Calculated properties

When an O atom (bonded to 3 In and 1 Zn; 3.20 Å from the defect) at an O vacancy (charge +2; the missing O was bonded to 3 In; nearest metals In at 2.3 Å, In at 2.5 Å, In at 2.7 Å, In at 3.2 Å and Ga at 3.5 Å) in amorphous InGaZnO4 quenched at 270 K/ps is calculated with LAK on r2SCAN geometries (remark: such values missed their lab check; a learned potential made the glass), the quadrupole coupling C_Q of ¹⁷O is -2.27 MHz.